LDA predicts that Heusler Cu2InSc (Fm-3m) has a density of states within about 0.2 eV of the Fermi level of 0.352 states/eV per atom and a mean Fermi velocity of 6.020 10⁵ m/s.
LDA predicts that CaGe2PtSi (I4mm) has a density of states within about 0.2 eV of the Fermi level of 0.318 states/eV per atom.